AuCu2 (I4/mmm) / LDA / calculated bandgap 0.00 eV
TiFeP (P-62m), (10-10)-oriented surface, d_slab = 20.4 Å / r²SCAN (remark: doubtful) / calculated bandgap 0.00 eV
Sc4PdAg3 (P4/mmm), (110)-oriented surface, d_slab = 9.4 Å / HSE06 / calculated bandgap 0.00 eV
Ba2Sn2S5O (I4/mmm) / HSE06 / calculated bandgap 0.00 eV
Mg4ZnS4Se (Cm) / PBEsol / calculated bandgap 2.14 eV
Ag2Al (P21/m), (010) surface, 7.5 Å film / HISS / calculated bandgap 0.00 eV
MnAsSe4 (P-1) / HSE12s / calculated bandgap 0.00 eV
Hf2Ti3CN4 (I4mm) / HSE06 / calculated bandgap 0.00 eV